Relaxed structures from a DFT study of an adlayer of atomic P on Al-terminated Ni2Al3(10-11)

They can include metastable forms and reference structures, such as a clean host or a free molecule. Learned potentials proposed many of the starting structures, and made any amorphous part.

A slab (Al60Ni30P), relaxed in rev-vdW-DF2 with the first 50 atoms held:
91
Lattice="11.7163 0 0 -5.5533 10.3166 0 0 0 25" pbc="T T F"
Al 5.361 1.13 6
Al 1.908 3.193 6
Al -1.546 5.256 6
Al 6.716 7.32 6
Al 3.262 9.383 6
Al 2.685 0.572 6.107
Al 8.154 1.882 6.054
Al -0.769 2.635 6.107
Al 4.7 3.946 6.054
Al 7.493 4.698 6.107
Al 1.246 6.009 6.054
Al 4.039 6.762 6.107
Al -2.208 8.072 6.054
Al 0.585 8.825 6.107
Al 6.055 10.136 6.054
Ni 9.837 0.777 7.418
Ni 6.383 2.841 7.418
Ni 2.929 4.904 7.418
Ni -0.524 6.967 7.418
Ni -3.978 9.031 7.418
Ni 7.162 0.221 7.528
Ni 3.708 2.284 7.528
Ni 0.254 4.348 7.528
Ni -3.2 6.411 7.528
Ni 5.063 8.474 7.528
Al 2.598 0.427 8.839
Al -0.856 2.49 8.839
Al 7.407 4.553 8.839
Al 3.953 6.617 8.839
Al 0.499 8.68 8.839
Al 5.391 1.179 8.892
Al 8.184 1.932 8.946
Al 1.937 3.243 8.892
Al 4.73 3.995 8.946
Al -1.517 5.306 8.892
Al 1.276 6.059 8.946
Al 6.746 7.369 8.892
Al -2.178 8.122 8.946
Al 3.292 9.433 8.892
Al 6.085 10.185 8.946
Ni 7.074 0.074 10.257
Ni 3.62 2.138 10.257
Ni 0.166 4.201 10.257
Ni -3.287 6.264 10.257
Ni 4.975 8.328 10.257
Ni 0.945 1.582 10.366
Ni 9.207 3.645 10.366
Ni 5.753 5.708 10.366
Ni 2.299 7.771 10.366
Ni -1.155 9.835 10.366
Al 4.657 3.857 11.64
Al 1.196 5.921 11.639
Al -2.261 7.987 11.639
Al 5.997 10.056 11.64
Al 2.607 0.447 11.708
Al 8.099 1.79 11.664
Al -0.841 2.507 11.709
Al 7.415 4.574 11.709
Al 3.967 6.634 11.708
Al 0.518 8.713 11.723
Al 5.415 1.215 11.786
Al 1.964 3.282 11.762
Al -1.494 5.344 11.764
Al 6.767 7.412 11.762
Al 3.311 9.471 11.786
Ni 9.886 0.868 13.248
Ni 0.853 1.396 13.19
Ni 6.441 2.926 13.248
Ni 9.105 3.474 13.206
Ni 5.633 5.539 13.19
Ni 2.183 7.585 13.181
Ni -1.264 9.644 13.181
Ni 2.993 4.969 13.266
Ni -0.488 7.027 13.274
Ni -3.951 9.117 13.266
Al 4.576 3.676 14.433
Al 1.098 5.724 14.418
Al -2.388 7.806 14.418
Al 5.876 9.898 14.433
Al 2.737 0.606 14.478
Al 5.369 1.104 14.508
Al 8.055 1.717 14.493
Al -0.72 2.681 14.471
Al 1.921 3.156 14.463
Al 7.51 4.764 14.471
Al -1.562 5.231 14.481
Al 4.045 6.824 14.478
Al 6.677 7.314 14.463
Al 0.565 8.791 14.485
Al 3.235 9.378 14.508
P 7.079 0.083 15.996

A slab (Al60Ni30P), relaxed in rev-vdW-DF2 with the first 50 atoms held:
91
Lattice="11.7163 0 0 -5.5533 10.3166 0 0 0 25" pbc="T T F"
Al 5.361 1.13 6
Al 1.908 3.193 6
Al -1.546 5.256 6
Al 6.716 7.32 6
Al 3.262 9.383 6
Al 2.685 0.572 6.107
Al 8.154 1.882 6.054
Al -0.769 2.635 6.107
Al 4.7 3.946 6.054
Al 7.493 4.698 6.107
Al 1.246 6.009 6.054
Al 4.039 6.762 6.107
Al -2.208 8.072 6.054
Al 0.585 8.825 6.107
Al 6.055 10.136 6.054
Ni 9.837 0.777 7.418
Ni 6.383 2.841 7.418
Ni 2.929 4.904 7.418
Ni -0.524 6.967 7.418
Ni -3.978 9.031 7.418
Ni 7.162 0.221 7.528
Ni 3.708 2.284 7.528
Ni 0.254 4.348 7.528
Ni -3.2 6.411 7.528
Ni 5.063 8.474 7.528
Al 2.598 0.427 8.839
Al -0.856 2.49 8.839
Al 7.407 4.553 8.839
Al 3.953 6.617 8.839
Al 0.499 8.68 8.839
Al 5.391 1.179 8.892
Al 8.184 1.932 8.946
Al 1.937 3.243 8.892
Al 4.73 3.995 8.946
Al -1.517 5.306 8.892
Al 1.276 6.059 8.946
Al 6.746 7.369 8.892
Al -2.178 8.122 8.946
Al 3.292 9.433 8.892
Al 6.085 10.185 8.946
Ni 7.074 0.074 10.257
Ni 3.62 2.138 10.257
Ni 0.166 4.201 10.257
Ni -3.287 6.264 10.257
Ni 4.975 8.328 10.257
Ni 0.945 1.582 10.366
Ni 9.207 3.645 10.366
Ni 5.753 5.708 10.366
Ni 2.299 7.771 10.366
Ni -1.155 9.835 10.366
Al 1.203 5.929 11.635
Al 6.005 10.059 11.635
Al 2.606 0.451 11.719
Al 8.097 1.783 11.671
Al -0.844 2.504 11.702
Al 4.639 3.848 11.671
Al 7.431 4.593 11.733
Al 3.959 6.633 11.702
Al -2.264 7.979 11.653
Al 0.517 8.698 11.719
Al 5.414 1.218 11.766
Al 1.952 3.282 11.777
Al -1.474 5.343 11.76
Al 6.758 7.425 11.76
Al 3.319 9.464 11.777
Ni 9.112 3.482 13.148
Ni 5.655 5.548 13.148
Ni 0.823 1.385 13.21
Ni 6.422 2.905 13.194
Ni 2.184 7.571 13.21
Ni -1.269 9.643 13.189
Ni 9.892 0.87 13.285
Ni 2.986 4.996 13.285
Ni -0.479 7.045 13.277
Ni -3.932 9.107 13.277
Al -0.697 2.768 14.434
Al 1.039 5.655 14.398
Al 4.122 6.888 14.434
Al 5.842 9.785 14.398
Al 2.711 0.617 14.488
Al 5.336 1.088 14.467
Al 8.071 1.725 14.51
Al 1.988 3.128 14.482
Al 4.602 3.798 14.51
Al -1.645 5.268 14.453
Al 6.773 7.238 14.453
Al -2.335 7.859 14.465
Al 0.613 8.87 14.487
Al 3.167 9.423 14.482
Al 7.463 4.648 14.567
P 6.376 2.828 15.895

A slab (Al60Ni30P3), relaxed in rev-vdW-DF2 with the first 50 atoms held:
93
Lattice="11.7163 0 0 -5.5533 10.3166 0 0 0 25" pbc="T T F"
Al 5.361 1.13 6
Al 1.908 3.193 6
Al -1.546 5.256 6
Al 6.716 7.32 6
Al 3.262 9.383 6
Al 2.685 0.572 6.107
Al 8.154 1.882 6.054
Al -0.769 2.635 6.107
Al 4.7 3.946 6.054
Al 7.493 4.698 6.107
Al 1.246 6.009 6.054
Al 4.039 6.762 6.107
Al -2.208 8.072 6.054
Al 0.585 8.825 6.107
Al 6.055 10.136 6.054
Ni 9.837 0.777 7.418
Ni 6.383 2.841 7.418
Ni 2.929 4.904 7.418
Ni -0.524 6.967 7.418
Ni -3.978 9.031 7.418
Ni 7.162 0.221 7.528
Ni 3.708 2.284 7.528
Ni 0.254 4.348 7.528
Ni -3.2 6.411 7.528
Ni 5.063 8.474 7.528
Al 2.598 0.427 8.839
Al -0.856 2.49 8.839
Al 7.407 4.553 8.839
Al 3.953 6.617 8.839
Al 0.499 8.68 8.839
Al 5.391 1.179 8.892
Al 8.184 1.932 8.946
Al 1.937 3.243 8.892
Al 4.73 3.995 8.946
Al -1.517 5.306 8.892
Al 1.276 6.059 8.946
Al 6.746 7.369 8.892
Al -2.178 8.122 8.946
Al 3.292 9.433 8.892
Al 6.085 10.185 8.946
Ni 7.074 0.074 10.257
Ni 3.62 2.138 10.257
Ni 0.166 4.201 10.257
Ni -3.287 6.264 10.257
Ni 4.975 8.328 10.257
Ni 0.945 1.582 10.366
Ni 9.207 3.645 10.366
Ni 5.753 5.708 10.366
Ni 2.299 7.771 10.366
Ni -1.155 9.835 10.366
Al 1.194 5.922 11.638
Al 6.003 10.048 11.638
Al 2.609 0.456 11.711
Al 8.093 1.796 11.654
Al -0.846 2.505 11.697
Al 4.651 3.85 11.655
Al 7.423 4.582 11.716
Al 3.961 6.634 11.697
Al -2.267 7.977 11.661
Al 0.518 8.703 11.711
Al 5.409 1.212 11.801
Al 1.96 3.281 11.778
Al -1.498 5.343 11.782
Al 6.765 7.404 11.783
Al 3.311 9.474 11.778
Ni 9.888 0.86 13.238
Ni 0.841 1.412 13.153
Ni 6.433 2.922 13.228
Ni 9.117 3.469 13.176
Ni 2.979 4.988 13.236
Ni 5.638 5.545 13.174
Ni -0.465 7.028 13.249
Ni 2.198 7.602 13.154
Ni -3.952 9.112 13.246
Ni -1.261 9.658 13.163
Al 1.126 5.781 14.446
Al 5.91 9.924 14.447
Al 2.666 0.539 14.482
Al 5.358 1.124 14.537
Al 8.047 1.722 14.485
Al -0.744 2.656 14.481
Al 1.905 3.178 14.496
Al 4.611 3.774 14.485
Al 7.465 4.656 14.488
Al -1.553 5.241 14.517
Al 4.041 6.796 14.48
Al 6.702 7.307 14.517
Al -2.305 7.91 14.483
Al 0.561 8.796 14.483
Al 3.251 9.375 14.497
P 7.112 0.063 15.991
P 3.593 2.166 15.991
P -3.282 6.277 15.984

A slab (Al60Ni30P3), relaxed in rev-vdW-DF2 with the first 50 atoms held:
93
Lattice="11.7163 0 0 -5.5533 10.3166 0 0 0 25" pbc="T T F"
Al 5.361 1.13 6
Al 1.908 3.193 6
Al -1.546 5.256 6
Al 6.716 7.32 6
Al 3.262 9.383 6
Al 2.685 0.572 6.107
Al 8.154 1.882 6.054
Al -0.769 2.635 6.107
Al 4.7 3.946 6.054
Al 7.493 4.698 6.107
Al 1.246 6.009 6.054
Al 4.039 6.762 6.107
Al -2.208 8.072 6.054
Al 0.585 8.825 6.107
Al 6.055 10.136 6.054
Ni 9.837 0.777 7.418
Ni 6.383 2.841 7.418
Ni 2.929 4.904 7.418
Ni -0.524 6.967 7.418
Ni -3.978 9.031 7.418
Ni 7.162 0.221 7.528
Ni 3.708 2.284 7.528
Ni 0.254 4.348 7.528
Ni -3.2 6.411 7.528
Ni 5.063 8.474 7.528
Al 2.598 0.427 8.839
Al -0.856 2.49 8.839
Al 7.407 4.553 8.839
Al 3.953 6.617 8.839
Al 0.499 8.68 8.839
Al 5.391 1.179 8.892
Al 8.184 1.932 8.946
Al 1.937 3.243 8.892
Al 4.73 3.995 8.946
Al -1.517 5.306 8.892
Al 1.276 6.059 8.946
Al 6.746 7.369 8.892
Al -2.178 8.122 8.946
Al 3.292 9.433 8.892
Al 6.085 10.185 8.946
Ni 7.074 0.074 10.257
Ni 3.62 2.138 10.257
Ni 0.166 4.201 10.257
Ni -3.287 6.264 10.257
Ni 4.975 8.328 10.257
Ni 0.945 1.582 10.366
Ni 9.207 3.645 10.366
Ni 5.753 5.708 10.366
Ni 2.299 7.771 10.366
Ni -1.155 9.835 10.366
Al 8.101 1.794 11.647
Al 1.2 5.916 11.637
Al -2.267 7.988 11.637
Al 2.615 0.454 11.712
Al -0.849 2.508 11.698
Al 4.656 3.846 11.656
Al 7.419 4.568 11.698
Al 3.969 6.645 11.712
Al 0.513 8.705 11.708
Al 5.989 10.049 11.656
Al 5.416 1.211 11.797
Al 1.962 3.275 11.783
Al -1.493 5.345 11.756
Al 6.763 7.406 11.783
Al 3.308 9.47 11.797
Ni 2.179 7.595 13.146
Ni -1.253 9.646 13.146
Ni 9.878 0.878 13.223
Ni 0.854 1.404 13.178
Ni 6.453 2.925 13.223
Ni 9.108 3.479 13.182
Ni 2.99 4.968 13.244
Ni 5.64 5.544 13.178
Ni -3.95 9.114 13.244
Ni -0.49 7.025 13.273
Al 1.129 5.758 14.434
Al -2.373 7.85 14.434
Al 2.699 0.516 14.486
Al 5.371 1.118 14.516
Al 8.053 1.712 14.49
Al -0.738 2.652 14.476
Al 1.924 3.163 14.515
Al 4.64 3.759 14.49
Al 7.494 4.734 14.476
Al -1.562 5.231 14.466
Al 3.984 6.747 14.486
Al 6.681 7.32 14.515
Al 0.57 8.799 14.48
Al 3.247 9.386 14.516
Al 5.919 9.995 14.49
P 7.074 0.074 16.002
P 3.612 2.154 15.994
P 4.993 8.329 15.994

A slab (Al60Ni30P5), relaxed in rev-vdW-DF2 with the first 50 atoms held:
95
Lattice="11.7163 0 0 -5.5533 10.3166 0 0 0 25" pbc="T T F"
Al 5.361 1.13 6
Al 1.908 3.193 6
Al -1.546 5.256 6
Al 6.716 7.32 6
Al 3.262 9.383 6
Al 2.685 0.572 6.107
Al 8.154 1.882 6.054
Al -0.769 2.635 6.107
Al 4.7 3.946 6.054
Al 7.493 4.698 6.107
Al 1.246 6.009 6.054
Al 4.039 6.762 6.107
Al -2.208 8.072 6.054
Al 0.585 8.825 6.107
Al 6.055 10.136 6.054
Ni 9.837 0.777 7.418
Ni 6.383 2.841 7.418
Ni 2.929 4.904 7.418
Ni -0.524 6.967 7.418
Ni -3.978 9.031 7.418
Ni 7.162 0.221 7.528
Ni 3.708 2.284 7.528
Ni 0.254 4.348 7.528
Ni -3.2 6.411 7.528
Ni 5.063 8.474 7.528
Al 2.598 0.427 8.839
Al -0.856 2.49 8.839
Al 7.407 4.553 8.839
Al 3.953 6.617 8.839
Al 0.499 8.68 8.839
Al 5.391 1.179 8.892
Al 8.184 1.932 8.946
Al 1.937 3.243 8.892
Al 4.73 3.995 8.946
Al -1.517 5.306 8.892
Al 1.276 6.059 8.946
Al 6.746 7.369 8.892
Al -2.178 8.122 8.946
Al 3.292 9.433 8.892
Al 6.085 10.185 8.946
Ni 7.074 0.074 10.257
Ni 3.62 2.138 10.257
Ni 0.166 4.201 10.257
Ni -3.287 6.264 10.257
Ni 4.975 8.328 10.257
Ni 0.945 1.582 10.366
Ni 9.207 3.645 10.366
Ni 5.753 5.708 10.366
Ni 2.299 7.771 10.366
Ni -1.155 9.835 10.366
Al 8.099 1.791 11.646
Al 4.646 3.854 11.646
Al 1.192 5.917 11.646
Al -2.262 7.981 11.646
Al 6 10.044 11.646
Al 2.616 0.457 11.706
Al -0.838 2.52 11.706
Al 7.425 4.584 11.706
Al 3.971 6.647 11.706
Al 0.517 8.71 11.706
Al 5.41 1.212 11.8
Al 1.957 3.275 11.799
Al -1.497 5.339 11.8
Al 6.765 7.402 11.799
Al 3.311 9.466 11.799
Ni 0.842 1.41 13.148
Ni 9.105 3.473 13.149
Ni 5.651 5.537 13.149
Ni 2.197 7.6 13.149
Ni -1.257 9.664 13.148
Ni 9.888 0.863 13.219
Ni 6.434 2.926 13.219
Ni 2.98 4.989 13.219
Ni -0.473 7.053 13.219
Ni -3.928 9.116 13.218
Al 2.663 0.537 14.484
Al 5.358 1.124 14.524
Al 8.056 1.718 14.478
Al -0.79 2.6 14.484
Al 1.904 3.188 14.524
Al 4.602 3.781 14.478
Al 7.472 4.663 14.484
Al -1.55 5.251 14.523
Al 1.148 5.845 14.478
Al 4.018 6.726 14.484
Al 6.713 7.314 14.523
Al -2.306 7.908 14.478
Al 0.564 8.79 14.484
Al 3.258 9.377 14.523
Al 5.957 9.971 14.479
P 7.079 0.082 15.993
P 3.625 2.146 15.993
P 0.17 4.209 15.993
P -3.283 6.272 15.993
P 4.979 8.335 15.993

A slab (Al60Ni30P5), relaxed in rev-vdW-DF2 with the first 50 atoms held:
95
Lattice="11.7163 0 0 -5.5533 10.3166 0 0 0 25" pbc="T T F"
Al 5.361 1.13 6
Al 1.908 3.193 6
Al -1.546 5.256 6
Al 6.716 7.32 6
Al 3.262 9.383 6
Al 2.685 0.572 6.107
Al 8.154 1.882 6.054
Al -0.769 2.635 6.107
Al 4.7 3.946 6.054
Al 7.493 4.698 6.107
Al 1.246 6.009 6.054
Al 4.039 6.762 6.107
Al -2.208 8.072 6.054
Al 0.585 8.825 6.107
Al 6.055 10.136 6.054
Ni 9.837 0.777 7.418
Ni 6.383 2.841 7.418
Ni 2.929 4.904 7.418
Ni -0.524 6.967 7.418
Ni -3.978 9.031 7.418
Ni 7.162 0.221 7.528
Ni 3.708 2.284 7.528
Ni 0.254 4.348 7.528
Ni -3.2 6.411 7.528
Ni 5.063 8.474 7.528
Al 2.598 0.427 8.839
Al -0.856 2.49 8.839
Al 7.407 4.553 8.839
Al 3.953 6.617 8.839
Al 0.499 8.68 8.839
Al 5.391 1.179 8.892
Al 8.184 1.932 8.946
Al 1.937 3.243 8.892
Al 4.73 3.995 8.946
Al -1.517 5.306 8.892
Al 1.276 6.059 8.946
Al 6.746 7.369 8.892
Al -2.178 8.122 8.946
Al 3.292 9.433 8.892
Al 6.085 10.185 8.946
Ni 7.074 0.074 10.257
Ni 3.62 2.138 10.257
Ni 0.166 4.201 10.257
Ni -3.287 6.264 10.257
Ni 4.975 8.328 10.257
Ni 0.945 1.582 10.366
Ni 9.207 3.645 10.366
Ni 5.753 5.708 10.366
Ni 2.299 7.771 10.366
Ni -1.155 9.835 10.366
Al 1.196 5.919 11.649
Al 6.001 10.036 11.635
Al 2.62 0.461 11.711
Al 8.084 1.783 11.67
Al -0.85 2.51 11.678
Al 4.644 3.843 11.683
Al 7.421 4.588 11.734
Al 3.972 6.642 11.711
Al -2.263 7.984 11.654
Al 0.511 8.704 11.696
Al 5.408 1.211 11.811
Al 1.955 3.278 11.796
Al -1.482 5.353 11.785
Al 6.761 7.4 11.8
Al 3.318 9.458 11.783
Ni 0.809 1.412 13.115
Ni 9.12 3.499 13.078
Ni 2.201 7.601 13.149
Ni 9.891 0.849 13.219
Ni 6.424 2.893 13.242
Ni 2.972 4.993 13.242
Ni 5.662 5.532 13.151
Ni -0.461 7.079 13.213
Ni -3.921 9.107 13.207
Ni -1.256 9.677 13.187
Al -0.796 2.637 14.442
Al 2.574 0.533 14.49
Al 8.2 1.74 14.538
Al 1.85 3.201 14.508
Al -1.564 5.269 14.499
Al 1.134 5.861 14.488
Al 4.042 6.729 14.476
Al 6.73 7.295 14.532
Al -2.284 7.923 14.492
Al 0.619 8.871 14.488
Al 3.231 9.382 14.52
Al 5.959 9.948 14.459
Al 5.274 1.145 14.586
Al 4.588 3.805 14.56
Al 7.496 4.641 14.555
P 6.639 2.798 15.898
P 3.425 2.119 15.996
P 0.123 4.231 15.98
P -3.241 6.333 16.002
P 4.955 8.359 15.981

A slab (Al60Ni30P6), relaxed in rev-vdW-DF2 with the first 50 atoms held:
96
Lattice="11.7163 0 0 -5.5533 10.3166 0 0 0 25" pbc="T T F"
Al 5.361 1.13 6
Al 1.908 3.193 6
Al -1.546 5.256 6
Al 6.716 7.32 6
Al 3.262 9.383 6
Al 2.685 0.572 6.107
Al 8.154 1.882 6.054
Al -0.769 2.635 6.107
Al 4.7 3.946 6.054
Al 7.493 4.698 6.107
Al 1.246 6.009 6.054
Al 4.039 6.762 6.107
Al -2.208 8.072 6.054
Al 0.585 8.825 6.107
Al 6.055 10.136 6.054
Ni 9.837 0.777 7.418
Ni 6.383 2.841 7.418
Ni 2.929 4.904 7.418
Ni -0.524 6.967 7.418
Ni -3.978 9.031 7.418
Ni 7.162 0.221 7.528
Ni 3.708 2.284 7.528
Ni 0.254 4.348 7.528
Ni -3.2 6.411 7.528
Ni 5.063 8.474 7.528
Al 2.598 0.427 8.839
Al -0.856 2.49 8.839
Al 7.407 4.553 8.839
Al 3.953 6.617 8.839
Al 0.499 8.68 8.839
Al 5.391 1.179 8.892
Al 8.184 1.932 8.946
Al 1.937 3.243 8.892
Al 4.73 3.995 8.946
Al -1.517 5.306 8.892
Al 1.276 6.059 8.946
Al 6.746 7.369 8.892
Al -2.178 8.122 8.946
Al 3.292 9.433 8.892
Al 6.085 10.185 8.946
Ni 7.074 0.074 10.257
Ni 3.62 2.138 10.257
Ni 0.166 4.201 10.257
Ni -3.287 6.264 10.257
Ni 4.975 8.328 10.257
Ni 0.945 1.582 10.366
Ni 9.207 3.645 10.366
Ni 5.753 5.708 10.366
Ni 2.299 7.771 10.366
Ni -1.155 9.835 10.366
Al 1.212 5.903 11.64
Al -2.267 7.973 11.643
Al 5.978 10.055 11.64
Al 2.614 0.463 11.695
Al 8.076 1.789 11.696
Al -0.848 2.515 11.698
Al 4.655 3.832 11.696
Al 7.418 4.573 11.715
Al 3.971 6.636 11.698
Al 0.523 8.711 11.695
Al 5.409 1.21 11.839
Al 1.96 3.273 11.806
Al -1.491 5.338 11.791
Al 6.762 7.407 11.791
Al 3.308 9.467 11.806
Ni 0.823 1.415 13.123
Ni 9.123 3.503 13.111
Ni 5.668 5.566 13.111
Ni 2.211 7.585 13.123
Ni -1.257 9.664 13.113
Ni -0.451 7.038 13.176
Ni -3.951 9.129 13.176
Ni 9.849 0.888 13.257
Ni 6.431 2.921 13.278
Ni 3.022 4.967 13.257
Al 2.617 0.502 14.467
Al -0.795 2.629 14.474
Al 1.91 3.158 14.529
Al 7.575 4.835 14.456
Al -1.515 5.288 14.529
Al 1.171 5.829 14.463
Al 4.046 6.736 14.474
Al 6.729 7.362 14.529
Al -2.261 7.982 14.459
Al 0.556 8.732 14.467
Al 3.23 9.368 14.529
Al 5.932 9.984 14.463
Al 5.335 1.086 14.593
Al 8.077 1.75 14.649
Al 4.621 3.815 14.649
P 6.649 3.284 15.86
P 3.504 2.013 16.012
P 0.181 4.218 15.989
P -3.169 6.462 15.988
P 4.982 8.349 15.989
P 1.466 10.23 16.012

A slab (Al60Ni30P6), relaxed in rev-vdW-DF2 with the first 50 atoms held:
96
Lattice="11.7163 0 0 -5.5533 10.3166 0 0 0 25" pbc="T T F"
Al 5.361 1.13 6
Al 1.908 3.193 6
Al -1.546 5.256 6
Al 6.716 7.32 6
Al 3.262 9.383 6
Al 2.685 0.572 6.107
Al 8.154 1.882 6.054
Al -0.769 2.635 6.107
Al 4.7 3.946 6.054
Al 7.493 4.698 6.107
Al 1.246 6.009 6.054
Al 4.039 6.762 6.107
Al -2.208 8.072 6.054
Al 0.585 8.825 6.107
Al 6.055 10.136 6.054
Ni 9.837 0.777 7.418
Ni 6.383 2.841 7.418
Ni 2.929 4.904 7.418
Ni -0.524 6.967 7.418
Ni -3.978 9.031 7.418
Ni 7.162 0.221 7.528
Ni 3.708 2.284 7.528
Ni 0.254 4.348 7.528
Ni -3.2 6.411 7.528
Ni 5.063 8.474 7.528
Al 2.598 0.427 8.839
Al -0.856 2.49 8.839
Al 7.407 4.553 8.839
Al 3.953 6.617 8.839
Al 0.499 8.68 8.839
Al 5.391 1.179 8.892
Al 8.184 1.932 8.946
Al 1.937 3.243 8.892
Al 4.73 3.995 8.946
Al -1.517 5.306 8.892
Al 1.276 6.059 8.946
Al 6.746 7.369 8.892
Al -2.178 8.122 8.946
Al 3.292 9.433 8.892
Al 6.085 10.185 8.946
Ni 7.074 0.074 10.257
Ni 3.62 2.138 10.257
Ni 0.166 4.201 10.257
Ni -3.287 6.264 10.257
Ni 4.975 8.328 10.257
Ni 0.945 1.582 10.366
Ni 9.207 3.645 10.366
Ni 5.753 5.708 10.366
Ni 2.299 7.771 10.366
Ni -1.155 9.835 10.366
Al 8.114 1.79 11.637
Al 4.643 3.847 11.638
Al 1.187 5.912 11.638
Al -2.269 7.993 11.637
Al 2.617 0.484 11.747
Al -0.814 2.534 11.747
Al 7.443 4.577 11.694
Al 3.977 6.657 11.699
Al 0.502 8.723 11.694
Al 6.003 10.049 11.659
Al 5.417 1.213 11.794
Al 1.95 3.264 11.836
Al -1.499 5.345 11.794
Al 6.768 7.4 11.787
Al 3.308 9.467 11.787
Ni 5.676 5.533 13.11
Ni 2.182 7.62 13.11
Ni 9.876 0.849 13.17
Ni 0.842 1.409 13.229
Ni 6.465 2.925 13.184
Ni 9.138 3.462 13.184
Ni 2.984 4.995 13.175
Ni -0.488 7.079 13.184
Ni -3.934 9.099 13.171
Ni -1.283 9.687 13.184
Al 5.373 1.161 14.519
Al 8.072 1.702 14.474
Al 4.66 3.835 14.459
Al 7.5 4.662 14.468
Al -1.525 5.281 14.518
Al 1.169 5.921 14.459
Al 3.985 6.671 14.467
Al 6.703 7.274 14.523
Al -2.328 7.915 14.474
Al 0.55 8.814 14.468
Al 3.228 9.35 14.523
Al 5.852 9.797 14.461
Al 2.678 0.521 14.623
Al -0.811 2.605 14.623
Al 1.932 3.234 14.595
P 0.636 1.064 15.802
P 7.076 0.086 15.989
P 3.768 2.298 15.998
P 0.237 4.407 15.998
P -3.278 6.272 15.989
P 4.883 8.174 16.003

A slab (Al60Ni30P8), relaxed in rev-vdW-DF2 with the first 50 atoms held:
98
Lattice="11.7163 0 0 -5.5533 10.3166 0 0 0 25" pbc="T T F"
Al 5.361 1.13 6
Al 1.908 3.193 6
Al -1.546 5.256 6
Al 6.716 7.32 6
Al 3.262 9.383 6
Al 2.685 0.572 6.107
Al 8.154 1.882 6.054
Al -0.769 2.635 6.107
Al 4.7 3.946 6.054
Al 7.493 4.698 6.107
Al 1.246 6.009 6.054
Al 4.039 6.762 6.107
Al -2.208 8.072 6.054
Al 0.585 8.825 6.107
Al 6.055 10.136 6.054
Ni 9.837 0.777 7.418
Ni 6.383 2.841 7.418
Ni 2.929 4.904 7.418
Ni -0.524 6.967 7.418
Ni -3.978 9.031 7.418
Ni 7.162 0.221 7.528
Ni 3.708 2.284 7.528
Ni 0.254 4.348 7.528
Ni -3.2 6.411 7.528
Ni 5.063 8.474 7.528
Al 2.598 0.427 8.839
Al -0.856 2.49 8.839
Al 7.407 4.553 8.839
Al 3.953 6.617 8.839
Al 0.499 8.68 8.839
Al 5.391 1.179 8.892
Al 8.184 1.932 8.946
Al 1.937 3.243 8.892
Al 4.73 3.995 8.946
Al -1.517 5.306 8.892
Al 1.276 6.059 8.946
Al 6.746 7.369 8.892
Al -2.178 8.122 8.946
Al 3.292 9.433 8.892
Al 6.085 10.185 8.946
Ni 7.074 0.074 10.257
Ni 3.62 2.138 10.257
Ni 0.166 4.201 10.257
Ni -3.287 6.264 10.257
Ni 4.975 8.328 10.257
Ni 0.945 1.582 10.366
Ni 9.207 3.645 10.366
Ni 5.753 5.708 10.366
Ni 2.299 7.771 10.366
Ni -1.155 9.835 10.366
Al 4.64 3.845 11.633
Al 2.605 0.439 11.702
Al 8.122 1.756 11.677
Al -0.843 2.492 11.696
Al 7.426 4.575 11.671
Al 1.15 5.921 11.677
Al 3.963 6.644 11.671
Al -2.293 7.971 11.72
Al 0.494 8.692 11.696
Al 6.006 10.012 11.72
Al 5.421 1.222 11.774
Al 1.96 3.289 11.774
Al -1.503 5.342 11.838
Al 6.761 7.395 11.841
Al 3.317 9.462 11.838
Ni 0.889 1.44 13.061
Ni 9.127 3.483 13.086
Ni 5.65 5.535 13.075
Ni 2.195 7.624 13.086
Ni -1.253 9.718 13.061
Ni 6.468 2.91 13.167
Ni 2.95 5.011 13.167
Ni 9.939 0.821 13.289
Ni -0.534 7.077 13.289
Ni -3.937 9.1 13.326
Al -0.662 2.705 14.423
Al 4.648 3.859 14.438
Al 7.45 4.601 14.442
Al 3.975 6.678 14.442
Al 0.596 8.952 14.423
Al 2.758 0.693 14.463
Al 5.367 1.187 14.514
Al 1.955 3.225 14.514
Al 8.108 1.799 14.589
Al -1.569 5.249 14.643
Al 1.196 5.929 14.589
Al 6.668 7.239 14.61
Al 3.266 9.36 14.642
Al -2.305 7.977 14.781
Al 6.017 10.004 14.781
P 10.078 1.18 15.868
P -0.285 7.37 15.868
P -3.7 9.497 15.947
P 6.998 0.187 15.996
P 3.74 2.337 15.973
P 0.302 4.187 15.996
P 8.272 6.031 16.042
P 4.844 8.079 16.041
